DFT results

According to HSE06+D3(BJ)//r2SCAN+rVV10, a 4-atom Fe cluster on monolayer 1T-HfS2 (lowest form found, unreacted with the surface) (remark: the same calculation in r2SCAN+rVV10 missed its lab check; rests on an intact structure that is metastable against reacting with the surface) has an energy required to break up into separate 2- and 2-atom clusters on the surface of -0.08 eV.